First-principles data

tetragonal Sr₂MgGa₃Sn₄ in No. 115; r2SCAN meta-GGA; resistivity times mean free path along worst axis 92.3 ×10⁻¹⁶ Ω m²